Simulation summary

With rev-vdW-DF2, we obtain for Al(N(CH3)2)Cp adsorbed on Al/Cu-terminated η2-CuAl(001) (axes b < c < a) a longest C-C bond length within the adsorbate of 1.46 Å.
Calculations on Co(CH2CHCH2)(CO)3 on Si-terminated CoSi2(111) with a preadsorbed CH3 density of 5.4 × 10¹⁴ cm⁻² (surface cell area 1.49 nm²) with rev-vdW-DF2 (remark: the surface itself rearranges) yield a longest C-C bond length within the adsorbate of 1.50 Å and a longest C-O bond length within the adsorbate of 1.30 Å.